Relaxed structures from a DFT study of a regular Si-O bond near the interface of SiO2 on Si0.75Ge0.25(001) strained to Si

They can include metastable forms and reference structures, such as a clean host or a free molecule. Learned potentials proposed many of the starting structures, and made any amorphous part.

A reaction's end (FGe20H7O69Si113), relaxed in r2SCAN:
210
Lattice="10.8886 0 0 0 10.8886 0 0.5327 0.1803 30.2467" pbc="T T T"
O 2.822 8.199 0.149
O 8.335 2.711 0.244
Si 4.409 4.114 0.634
Si 1.664 7.104 0.591
Si 3.944 9.321 0.625
Si 1.289 1.284 0.708
Si 9.151 9.106 0.743
Si 7.257 1.567 0.756
Si 9.449 3.782 0.832
Si 7.46 7.381 0.754
Si 2.819 5.417 1.841
Si 5.588 8.206 1.938
Si 2.836 0.043 1.965
Si 5.692 2.772 2.049
Si 8.329 5.527 1.962
Si 0.104 8.206 1.962
Si 8.299 10.853 2.089
Si 0.054 2.612 2.175
Si 4.222 1.408 3.32
Si 1.507 4.076 3.314
Si 4.21 6.779 3.254
Si 1.477 9.558 3.338
Si 7.007 4.155 3.393
Si 9.707 6.81 3.371
Si 6.859 9.555 3.402
Si 9.619 1.281 3.515
Si 2.878 8.177 4.648
Si 2.883 2.766 4.705
Ge 5.54 5.451 4.738
Si 8.304 8.192 4.704
Si 8.318 2.761 4.776
Ge 0.147 5.417 4.756
Ge 0.131 10.825 4.836
Ge 5.516 10.916 4.783
Ge 1.526 1.402 6.145
Ge 1.542 6.841 6.125
Ge 6.951 6.846 6.139
Si 4.161 9.506 6.134
Ge 6.936 1.416 6.171
Si 4.197 4.085 6.152
Si 9.668 4.065 6.175
Si 9.616 9.483 6.185
Si 5.553 2.764 7.545
Si 8.309 5.436 7.516
Si 2.875 5.454 7.536
Si 5.55 8.201 7.522
Si 11.009 8.161 7.527
Si 2.852 10.88 7.525
Si 8.299 10.893 7.541
Si 0.133 2.732 7.553
Si 4.189 1.388 8.868
Si 9.643 1.378 8.912
Si 1.518 4.077 8.89
Si 6.954 4.091 8.895
Si 4.21 6.839 8.905
Si 9.656 6.798 8.877
Si 1.484 9.523 8.882
Si 6.921 9.542 8.89
Si 8.3 8.17 10.216
Si 2.887 2.748 10.268
Si 8.304 2.755 10.288
Ge 5.577 5.446 10.286
Ge 11.007 5.411 10.269
Si 2.855 8.208 10.27
Ge 5.529 10.917 10.266
Ge 11.005 10.871 10.29
Si 9.607 9.481 11.635
Ge 1.537 1.386 11.682
Ge 6.894 1.426 11.698
Si 4.221 4.078 11.692
Si 9.658 4.073 11.703
Ge 1.518 6.801 11.671
Ge 6.979 6.839 11.693
Si 4.167 9.577 11.679
Si 10.944 8.115 13.004
Si 5.555 8.242 12.992
Si 8.238 10.834 12.97
Si 11.042 2.735 13.053
Si 2.913 5.442 13.07
Si 8.336 5.44 13.096
Si 2.863 10.917 13.134
Si 5.538 2.793 13.159
Si 9.608 1.3 14.247
Si 1.423 9.444 14.316
Si 1.556 4.075 14.421
Si 4.266 6.896 14.376
Si 6.895 9.535 14.402
Si 6.975 4.146 14.504
Si 9.652 6.812 14.494
Si 4.188 1.432 14.561
Si 10.897 10.764 15.583
Si 8.376 2.662 15.698
Si 2.813 8.181 15.707
Ge 11.083 5.431 15.835
Ge 5.766 5.75 15.848
Si 8.27 8.225 15.788
Ge 5.606 10.921 15.871
Si 3.022 2.982 15.956
O 1.065 0.901 16.305
Si 10.072 3.626 16.987
Si 7.298 1.169 17.142
Si 4.2 4.617 17.092
Si 1.813 6.6 17.132
Si 3.992 9.642 17.074
Si 9.41 9.765 17.078
Si 0.803 2.014 17.455
O 2.31 2.635 17.455
Ge 6.942 7.196 17.494
O 8.368 10.913 17.647
O 3.022 5.628 17.662
H 3.088 10.642 17.692
H 9.631 3.985 18.346
O 6.782 2.016 18.439
O 5 3.992 18.363
O 9.983 8.958 18.392
O 1.139 7.257 18.494
Si 5.349 8.585 18.618
O 11.183 1.222 18.771
Si 6.302 3.407 19.112
O 7.532 4.475 19.148
O 9.593 6.403 19.166
Si 10.599 7.678 19.171
Si 8.002 6.026 19.372
H 2.218 8.387 19.465
O 5.925 9.881 19.465
F 2.625 9.185 19.746
O 4.843 7.505 19.76
Si 10.886 1.265 20.358
O 5.831 3.105 20.611
O 9.291 1.208 20.707
O 10.99 8.154 20.664
O 0.64 2.636 20.891
O 4.612 0.796 21.039
O 7.762 6.331 20.963
Si 5.614 10.424 20.967
O 0.649 10.816 21.003
O 3.239 2.989 21.245
Si 4.588 7.666 21.361
Si 4.694 2.354 21.476
O 1.572 4.981 21.642
Si 10.896 9.464 21.619
O 7.006 10.935 21.588
O 3.063 7.236 21.69
Si 8.566 0.282 21.838
Si 1.76 3.36 21.794
O 4.947 9.192 21.789
O 9.312 9.732 21.861
O 5.538 6.675 22.209
Si 7.036 6.114 22.405
Si 2.343 6.074 22.552
O 7.007 4.553 22.864
O 5.198 2.551 23.006
O 0.756 9.174 23.009
O 8.739 0.992 23.272
O 1.497 2.83 23.295
O 3.479 5.239 23.345
O 7.739 6.968 23.59
O 1.374 6.72 23.663
Si 6.21 3.514 23.832
H 1.967 3.224 24.037
Si 0.677 8.077 24.187
O 10.043 7.733 24.521
Si 8.092 1.218 24.727
O 7.202 2.569 24.687
O 5.358 4.389 24.898
Si 3.928 5.126 24.884
Si 8.593 7.218 24.941
O 7.194 10.804 25.138
O 2.762 4.204 25.545
O 1.386 8.653 25.501
O 4.037 6.584 25.558
O 9.322 1.442 25.752
O 8.714 5.811 25.751
O 7.959 8.369 25.899
O 5.441 8.836 25.942
Si 6.887 9.562 26.143
H 2.847 10.628 26.108
O 0.76 2.7 26.386
Si 4.544 7.672 26.648
Si 2.158 9.46 26.667
Si 2.037 3.575 26.845
Si 10.158 2.243 26.872
O 9.358 3.615 27.222
Si 8.967 5.193 27.227
O 3.256 8.417 27.29
O 3.113 2.625 27.582
O 6.93 10.193 27.642
O 5.283 4.165 27.652
O 1.631 4.799 27.81
O 5.406 6.845 27.755
O 1.095 9.968 27.78
O 10.181 6.04 27.922
O 5.374 1.458 27.965
O 10.355 1.201 28.105
O 7.603 5.364 28.069
Si 4.568 2.829 28.25
Si 6.019 5.456 28.329
Si 6.16 0.244 28.712
Si 0.581 5.547 28.781
Si 11.027 10.779 28.8
O 9.918 9.759 29.411
O 1.382 6.752 29.503
O 5.109 10.206 29.531
H 7.709 7.33 29.566
O 7.227 0.947 29.694
O 4.425 3.122 29.84
O 10.923 4.471 29.848
O 5.758 5.378 29.935
H 2.344 2.415 29.971
O 0.966 0.351 30.106

A reaction's end (FGe20H7O69Si113), relaxed in r2SCAN:
210
Lattice="10.8886 0 0 0 10.8886 0 0.5327 0.1803 30.2467" pbc="T T T"
O 2.817 8.211 0.145
O 8.329 2.722 0.243
Si 4.419 4.122 0.64
Si 1.659 7.116 0.592
Si 3.941 9.33 0.623
Si 1.294 1.296 0.707
Si 9.154 9.116 0.746
Si 7.257 1.576 0.765
Si 9.443 3.792 0.832
Si 7.461 7.392 0.754
Si 2.817 5.424 1.834
Si 5.586 8.216 1.934
Si 2.836 0.054 1.966
Si 8.326 5.538 1.963
Si 0.104 8.217 1.968
Si 5.694 2.781 2.059
Si 8.3 10.861 2.093
Si 0.049 2.619 2.17
Si 4.207 6.787 3.249
Si 4.221 1.417 3.323
Si 1.504 4.083 3.309
Si 1.477 9.571 3.339
Si 7.008 4.167 3.397
Si 9.705 6.819 3.372
Si 6.856 9.563 3.401
Si 9.618 1.291 3.516
Si 2.875 8.185 4.644
Si 2.879 2.775 4.703
Ge 5.536 5.462 4.737
Si 8.3 8.201 4.704
Ge 5.513 0.035 4.784
Si 8.316 2.77 4.776
Ge 0.145 5.423 4.753
Ge 0.13 10.836 4.837
Ge 1.523 1.413 6.145
Si 4.192 4.094 6.148
Ge 1.539 6.85 6.12
Ge 6.946 6.855 6.139
Si 4.156 9.513 6.132
Ge 6.933 1.425 6.169
Si 9.666 4.074 6.174
Si 9.612 9.492 6.183
Si 5.548 2.772 7.541
Si 8.304 5.443 7.513
Si 2.87 5.463 7.532
Si 5.544 8.209 7.521
Si 11.006 8.167 7.522
Si 2.846 10.887 7.523
Si 8.294 10.902 7.538
Si 11.017 2.742 7.552
Si 4.186 1.395 8.863
Si 9.638 1.386 8.909
Si 1.513 4.089 8.885
Si 6.947 4.099 8.892
Si 4.203 6.847 8.903
Si 9.652 6.805 8.872
Si 1.476 9.53 8.879
Si 6.915 9.551 8.885
Si 8.294 8.177 10.206
Si 2.879 2.755 10.257
Si 8.297 2.762 10.284
Ge 11.004 5.422 10.266
Ge 5.57 5.454 10.283
Si 2.847 8.217 10.268
Ge 5.524 10.925 10.263
Ge 10.992 10.875 10.288
Si 9.59 9.486 11.635
Ge 1.529 1.392 11.667
Ge 6.89 1.43 11.696
Si 4.21 4.084 11.682
Si 9.653 4.081 11.695
Ge 1.508 6.816 11.671
Ge 6.974 6.85 11.685
Si 4.16 9.585 11.677
Si 11.032 2.732 13.038
Si 10.931 8.13 13.008
Si 5.552 8.251 12.987
Si 8.221 10.833 12.978
Si 5.528 2.797 13.146
Si 2.903 5.448 13.059
Si 8.333 5.453 13.084
Si 2.851 10.929 13.124
Si 9.607 1.293 14.242
Si 1.409 9.468 14.315
Si 1.539 4.078 14.397
Si 4.263 6.901 14.359
Si 6.87 9.544 14.423
Si 6.972 4.148 14.477
Si 9.64 6.82 14.495
Si 4.174 1.442 14.551
Si 10.886 10.773 15.611
Si 8.364 2.66 15.667
Si 2.794 8.177 15.675
Ge 11.071 5.422 15.815
Ge 5.767 5.744 15.821
Si 8.256 8.233 15.803
Si 3.012 3.002 15.928
Ge 5.562 10.933 15.897
O 1.032 0.903 16.367
Si 10.038 3.632 16.968
Si 7.278 1.192 17.131
Si 4.194 4.634 17.066
Si 1.796 6.604 17.099
Si 3.94 9.623 17.084
Si 9.387 9.777 17.101
O 2.317 2.655 17.426
Si 0.801 2.062 17.482
Ge 6.916 7.184 17.484
O 3.049 5.682 17.614
O 8.347 10.939 17.643
H 3.01 10.546 17.792
H 9.506 3.997 18.285
O 6.774 2.045 18.43
O 4.981 4.013 18.352
O 1.083 7.314 18.381
O 9.942 9.011 18.449
Si 5.313 8.555 18.597
O 0.357 1.317 18.847
Si 6.277 3.428 19.106
O 9.566 6.437 19.143
Si 10.603 7.694 19.14
O 7.499 4.499 19.184
F 0.971 4.592 19.188
Si 7.989 6.049 19.369
O 5.925 9.823 19.47
O 4.717 7.512 19.733
H 1.166 4.871 20.071
Si 10.908 1.2 20.41
O 5.792 3.106 20.6
O 9.308 1.099 20.713
O 11.02 8.082 20.657
O 7.764 6.367 20.966
Si 5.631 10.357 20.975
O 0.69 10.708 20.95
O 4.663 0.755 21.051
O 0.615 2.494 21.147
O 3.232 2.886 21.327
Si 4.537 7.623 21.341
Si 4.721 2.309 21.496
Si 10.931 9.38 21.616
O 7.032 10.806 21.618
O 1.579 4.878 21.689
O 3.015 7.19 21.698
O 4.892 9.148 21.777
Si 8.588 0.192 21.86
Si 1.784 3.243 21.944
O 9.359 9.659 21.911
O 5.503 6.622 22.155
Si 7.016 6.112 22.388
Si 2.334 6.026 22.582
O 7.021 4.548 22.84
O 5.254 2.514 23.014
O 0.813 9.104 23.002
O 8.749 0.946 23.273
O 3.484 5.206 23.363
O 1.587 2.818 23.477
O 7.658 6.974 23.603
O 1.343 6.642 23.686
Si 6.251 3.505 23.825
H 2.081 3.249 24.183
Si 0.656 8.02 24.186
O 10.002 7.707 24.445
Si 8.124 1.212 24.729
O 7.261 2.58 24.679
O 5.391 4.377 24.889
Si 3.965 5.12 24.898
Si 8.562 7.214 24.925
O 7.207 10.82 25.161
O 4.081 6.592 25.536
O 1.325 8.57 25.531
O 2.804 4.215 25.588
O 9.367 1.438 25.738
O 8.7 5.811 25.738
O 7.97 8.376 25.897
O 5.452 8.851 25.954
H 2.798 10.57 26.023
Si 6.901 9.57 26.157
O 0.777 2.726 26.411
Si 4.557 7.677 26.645
Si 2.13 9.424 26.646
Si 10.174 2.25 26.872
Si 2.058 3.587 26.88
O 9.351 3.613 27.206
Si 8.968 5.193 27.213
O 3.25 8.404 27.269
O 3.125 2.621 27.606
O 5.291 4.17 27.653
O 6.948 10.19 27.66
O 1.659 4.814 27.84
O 5.41 6.849 27.756
O 1.095 9.969 27.767
O 10.194 6.036 27.891
O 5.395 1.462 27.959
O 10.362 1.207 28.104
O 7.611 5.372 28.065
Si 4.588 2.829 28.258
Si 6.027 5.461 28.332
Si 6.167 0.246 28.719
Si 0.58 5.56 28.782
Si 11.037 10.784 28.796
O 9.929 9.769 29.413
O 1.362 6.776 29.507
O 5.104 10.214 29.526
H 7.714 7.341 29.564
O 7.227 0.95 29.706
O 4.452 3.119 29.847
O 10.906 4.486 29.84
O 5.768 5.384 29.936
H 2.353 2.441 29.985
O 0.993 0.36 30.088

A reaction's end (FGe20H7O69Si113), relaxed in r2SCAN:
210
Lattice="10.8886 0 0 0 10.8886 0 0.5327 0.1803 30.2467" pbc="T T T"
O 2.814 8.209 0.144
O 8.327 2.721 0.251
Si 4.407 4.122 0.643
Si 1.654 7.114 0.587
Si 3.933 9.333 0.621
Si 1.278 1.303 0.709
Si 9.148 9.114 0.749
Si 7.251 1.575 0.763
Si 9.439 3.795 0.837
Si 7.458 7.391 0.76
Si 2.815 5.43 1.839
Si 5.585 8.221 1.934
Si 2.828 0.056 1.962
Si 8.325 5.54 1.97
Si 0.102 8.216 1.966
Si 5.689 2.78 2.057
Si 8.3 10.863 2.093
Si 0.052 2.633 2.178
Si 4.212 6.791 3.248
Si 4.22 1.415 3.322
Si 1.509 4.092 3.319
Si 1.479 9.569 3.338
Si 7.007 4.164 3.397
Si 9.709 6.82 3.376
Si 6.859 9.566 3.403
Si 9.623 1.294 3.514
Si 2.885 8.19 4.644
Si 2.886 2.778 4.706
Ge 5.543 5.466 4.736
Si 8.307 8.204 4.707
Ge 5.52 0.039 4.786
Si 8.325 2.773 4.777
Ge 0.153 5.432 4.763
Ge 0.137 10.839 4.835
Ge 1.532 1.413 6.146
Si 4.205 4.097 6.149
Ge 1.556 6.857 6.125
Ge 6.956 6.855 6.139
Si 4.168 9.515 6.135
Ge 6.947 1.426 6.172
Si 9.676 4.076 6.177
Si 9.626 9.494 6.184
Si 5.567 2.779 7.542
Si 8.317 5.448 7.515
Si 2.89 5.468 7.535
Si 0.14 8.179 7.526
Si 5.56 8.211 7.523
Si 2.861 10.891 7.524
Si 8.315 10.905 7.542
Si 0.144 2.745 7.555
Si 4.205 1.398 8.858
Si 9.659 1.389 8.918
Si 1.536 4.092 8.885
Si 6.967 4.101 8.898
Si 4.225 6.849 8.91
Si 9.678 6.808 8.865
Si 1.497 9.542 8.891
Si 6.94 9.549 8.885
Si 8.335 8.184 10.203
Si 2.909 2.763 10.256
Si 8.319 2.764 10.292
Ge 11.021 5.421 10.261
Ge 5.599 5.461 10.293
Si 2.868 8.22 10.274
Ge 5.551 10.931 10.252
Ge 11.025 10.895 10.309
Si 9.618 9.5 11.641
Ge 1.568 1.422 11.691
Ge 6.91 1.429 11.699
Si 4.241 4.082 11.688
Si 9.685 4.077 11.701
Ge 1.517 6.816 11.667
Ge 7.038 6.841 11.681
Si 4.199 9.588 11.666
Si 2.914 5.444 13.045
Si 10.946 8.131 13.013
Si 5.627 8.265 12.952
Si 8.251 10.848 12.987
Si 11.061 2.757 13.076
Si 8.381 5.436 13.106
Si 2.908 10.942 13.118
Si 5.565 2.8 13.16
Si 9.641 1.297 14.264
Si 4.339 6.881 14.267
Si 1.452 9.483 14.274
Si 6.921 9.54 14.428
Si 1.561 4.121 14.451
Si 7.032 4.115 14.508
Si 9.659 6.829 14.523
Si 4.227 1.442 14.572
Si 2.936 8.225 15.543
Si 10.918 10.746 15.598
Si 8.442 2.655 15.753
Ge 5.772 5.722 15.773
Si 8.251 8.205 15.839
Si 3.015 2.975 15.947
Ge 11.122 5.515 15.906
Ge 5.66 10.948 15.909
O 1.03 0.936 16.322
Si 10.106 3.693 17.046
Si 4.235 4.588 17.031
Si 2.003 6.715 17.018
Si 3.969 9.681 17.027
Si 9.514 9.647 17.126
Si 7.413 1.108 17.211
Si 0.809 2.046 17.482
O 2.331 2.632 17.458
Ge 6.806 7.175 17.468
O 3.125 5.68 17.612
H 2.981 10.616 17.626
O 8.476 10.829 17.708
O 5.032 3.902 18.272
O 10.247 8.765 18.291
H 9.627 4.055 18.391
O 1.63 7.748 18.359
O 6.861 1.954 18.499
Si 5.25 8.591 18.591
O 11.199 1.246 18.796
Si 6.309 3.359 19.095
O 7.495 4.463 19.141
O 9.295 6.618 19.108
H 2.249 7.527 19.08
Si 10.722 7.427 19.207
F 0.592 5.971 19.333
Si 7.829 6.051 19.361
O 5.91 9.822 19.474
O 4.567 7.586 19.727
Si 10.88 1.209 20.376
O 5.782 3.105 20.585
O 9.283 1.125 20.709
O 11.075 8.078 20.657
O 0.662 10.732 20.95
O 4.611 0.782 20.993
O 0.602 2.555 20.995
O 7.605 6.328 20.959
Si 5.59 10.392 20.964
O 3.2 2.96 21.226
Si 4.66 2.337 21.449
Si 4.454 7.676 21.357
Si 10.903 9.385 21.583
O 6.99 10.849 21.608
O 2.936 7.224 21.696
Si 8.561 0.188 21.832
O 1.511 4.904 21.766
O 4.831 9.2 21.773
O 9.312 9.642 21.808
Si 1.741 3.291 21.859
O 5.419 6.688 22.177
Si 6.912 6.117 22.404
Si 2.278 6.046 22.604
O 6.898 4.558 22.852
O 5.156 2.511 22.983
O 0.739 9.143 23.002
O 8.75 0.882 23.274
O 1.577 2.71 23.356
O 3.47 5.26 23.367
O 7.603 6.963 23.605
O 1.333 6.698 23.732
Si 6.16 3.477 23.815
H 2.004 3.159 24.093
Si 0.603 8.063 24.191
O 9.949 7.724 24.431
O 7.203 2.54 24.613
Si 8.085 1.187 24.707
O 5.31 4.311 24.915
Si 3.911 5.107 24.903
Si 8.519 7.21 24.918
O 7.166 10.799 25.148
O 1.245 8.641 25.54
O 2.723 4.209 25.554
O 4.06 6.56 25.579
O 9.304 1.448 25.738
O 8.683 5.81 25.733
O 7.92 8.359 25.903
O 5.406 8.847 25.969
H 2.792 10.583 26.038
Si 6.86 9.561 26.157
O 0.736 2.703 26.41
Si 4.516 7.672 26.665
Si 2.097 9.447 26.652
Si 10.126 2.247 26.871
Si 2.015 3.578 26.862
O 9.32 3.62 27.211
Si 8.944 5.202 27.212
O 3.196 8.397 27.264
O 3.104 2.633 27.589
O 5.264 4.188 27.662
O 6.92 10.2 27.652
O 1.623 4.805 27.826
O 5.373 6.869 27.794
O 1.093 10.005 27.793
O 10.168 6.041 27.899
O 5.374 1.477 27.966
O 10.308 1.205 28.105
O 7.584 5.392 28.058
Si 4.56 2.844 28.256
Si 6.003 5.476 28.342
Si 6.15 0.258 28.716
Si 0.562 5.56 28.778
Si 11.004 10.798 28.806
O 9.91 9.761 29.414
O 1.358 6.768 29.504
O 5.09 10.223 29.526
H 7.717 7.335 29.57
O 7.216 0.954 29.704
O 4.421 3.131 29.847
O 10.897 4.488 29.844
O 5.765 5.383 29.95
H 2.338 2.429 29.969
O 0.93 0.385 30.115

A reaction's end (FGe20H7O69Si113), relaxed in r2SCAN:
210
Lattice="10.8886 0 0 0 10.8886 0 0.5327 0.1803 30.2467" pbc="T T T"
O 8.334 2.711 0.246
O 2.825 8.197 0.152
Si 4.421 4.117 0.637
Si 1.668 7.101 0.597
Si 3.945 9.319 0.63
Si 1.298 1.277 0.708
Si 9.157 9.11 0.745
Si 7.258 1.567 0.764
Si 9.454 3.777 0.832
Si 7.465 7.381 0.757
Si 2.824 5.414 1.846
Si 5.591 8.203 1.941
Si 2.837 0.039 1.975
Si 8.333 5.525 1.964
Si 0.106 8.204 1.967
Si 5.693 2.771 2.058
Si 8.299 10.851 2.097
Si 0.052 2.599 2.175
Si 4.223 1.405 3.328
Si 1.508 4.066 3.314
Si 4.212 6.776 3.261
Si 1.477 9.554 3.347
Si 7.01 4.154 3.399
Si 9.708 6.807 3.376
Si 6.858 9.551 3.409
Si 9.617 1.278 3.524
Si 2.881 2.76 4.712
Ge 5.54 5.447 4.746
Si 2.875 8.171 4.657
Si 8.302 8.187 4.712
Si 8.315 2.758 4.784
Ge 0.146 5.407 4.758
Ge 0.128 10.82 4.845
Ge 5.513 10.91 4.792
Ge 1.538 6.831 6.132
Ge 6.948 6.842 6.149
Si 4.157 9.501 6.144
Ge 1.522 1.396 6.154
Ge 6.932 1.412 6.179
Si 4.195 4.078 6.159
Si 9.667 4.061 6.183
Si 9.611 9.477 6.196
Si 2.871 5.444 7.545
Si 8.306 5.431 7.525
Si 11.003 8.149 7.536
Si 5.545 8.195 7.532
Si 2.844 10.873 7.537
Si 11.016 2.725 7.562
Si 5.548 2.756 7.557
Si 8.29 10.888 7.551
Si 4.182 1.38 8.88
Si 9.636 1.37 8.922
Si 1.514 4.068 8.9
Si 6.95 4.085 8.905
Si 4.204 6.831 8.914
Si 9.649 6.791 8.892
Si 1.475 9.511 8.892
Si 6.912 9.539 8.902
Si 8.29 8.167 10.229
Si 2.874 2.734 10.282
Si 8.299 2.748 10.3
Ge 5.573 5.441 10.296
Ge 11.004 5.401 10.28
Si 2.847 8.197 10.282
Ge 5.515 10.908 10.283
Ge 10.985 10.852 10.299
Ge 1.519 1.357 11.686
Ge 6.888 1.417 11.707
Si 4.213 4.072 11.694
Si 9.658 4.063 11.716
Ge 1.506 6.796 11.686
Ge 6.967 6.842 11.707
Si 9.589 9.472 11.664
Si 4.151 9.563 11.699
Si 10.93 8.101 13.03
Si 5.543 8.239 13.021
Si 8.211 10.825 13.001
Si 11.027 2.697 13.061
Si 2.906 5.434 13.074
Si 8.345 5.454 13.095
Si 5.527 2.784 13.159
Si 2.824 10.882 13.153
Si 9.592 1.275 14.282
Si 1.562 4.035 14.4
Si 4.249 6.888 14.397
Si 1.385 9.418 14.375
Si 4.162 1.41 14.54
Si 6.977 4.155 14.473
Si 9.642 6.811 14.533
Si 6.872 9.531 14.452
Si 8.351 2.683 15.684
Si 10.858 10.741 15.661
Ge 11.098 5.374 15.808
Ge 5.787 5.747 15.826
Si 2.789 8.146 15.76
Si 8.283 8.265 15.847
Si 3.033 2.958 15.937
Ge 5.547 10.935 15.897
O 1.072 0.895 16.297
Si 10.062 3.611 16.982
Si 7.228 1.24 17.129
Si 4.258 4.569 17.055
Si 1.828 6.497 17.145
Si 3.944 9.633 17.115
Si 9.347 9.829 17.222
F 10.949 7.857 17.302
Si 0.809 2.015 17.439
O 2.315 2.637 17.44
Ge 6.924 7.195 17.495
O 8.288 0.118 17.637
O 3.079 5.557 17.631
H 3.008 10.547 17.828
H 9.649 4.001 18.342
O 5.032 4.021 18.373
O 6.775 2.062 18.46
Si 5.342 8.586 18.612
O 9.709 9.185 18.701
O 11.208 1.225 18.763
O 1.288 6.845 18.769
Si 10.589 7.792 18.993
Si 6.336 3.461 19.129
O 9.593 6.495 19.138
O 7.571 4.519 19.157
Si 8.027 6.081 19.367
H 1.757 6.459 19.524
O 5.957 9.867 19.458
O 4.743 7.563 19.766
Si 10.939 1.283 20.352
O 11.166 8.229 20.48
O 5.864 3.174 20.633
O 9.356 1.22 20.737
O 0.684 2.676 20.851
O 4.693 0.826 21.005
O 7.782 6.369 20.965
Si 5.675 10.437 20.951
O 0.746 10.849 20.989
O 3.274 2.985 21.245
Si 4.594 7.706 21.379
Si 4.742 2.377 21.47
Si 10.982 9.457 21.518
O 1.659 5.032 21.562
O 7.076 10.907 21.575
O 3.067 7.297 21.735
Si 8.638 0.245 21.83
Si 1.797 3.399 21.759
O 4.96 9.234 21.786
O 9.4 9.706 21.797
O 5.552 6.702 22.194
Si 7.053 6.142 22.4
Si 2.369 6.096 22.565
O 7.02 4.583 22.862
O 0.814 9.115 22.917
O 5.228 2.555 23.005
O 8.792 0.913 23.288
O 1.483 2.929 23.268
O 3.502 5.249 23.346
O 7.74 6.996 23.593
O 1.358 6.684 23.668
Si 6.244 3.522 23.823
H 1.973 3.289 24.015
Si 0.689 8.081 24.144
O 10.049 7.78 24.493
O 7.259 2.572 24.641
Si 8.121 1.202 24.72
O 5.383 4.379 24.897
Si 3.954 5.121 24.887
Si 8.611 7.245 24.935
O 7.191 10.818 25.15
O 1.412 8.684 25.439
O 2.782 4.203 25.542
O 4.062 6.581 25.553
O 8.751 5.837 25.74
O 9.338 1.436 25.757
O 7.973 8.386 25.903
O 5.449 8.838 25.95
H 2.859 10.642 26.116
Si 6.893 9.57 26.152
O 0.771 2.705 26.376
Si 4.548 7.674 26.65
Si 2.157 9.466 26.641
Si 2.046 3.58 26.842
Si 10.17 2.25 26.87
O 9.368 3.626 27.206
Si 8.979 5.205 27.215
O 3.243 8.412 27.268
O 3.117 2.63 27.586
O 5.285 4.17 27.651
O 1.072 9.959 27.742
O 6.933 10.195 27.653
O 1.633 4.805 27.8
O 5.398 6.85 27.767
O 10.185 6.045 27.93
O 5.378 1.46 27.967
O 7.603 5.375 28.04
O 10.37 1.215 28.108
Si 4.574 2.832 28.253
Si 6.024 5.46 28.328
Si 6.159 0.247 28.72
Si 0.587 5.545 28.784
Si 11.037 10.78 28.787
O 9.927 9.771 29.415
O 1.388 6.746 29.509
O 5.105 10.21 29.535
H 7.714 7.329 29.568
O 7.225 0.949 29.703
O 4.436 3.125 29.841
O 10.928 4.462 29.844
O 5.778 5.373 29.935
H 2.358 2.428 29.993
O 1.01 0.341 30.075
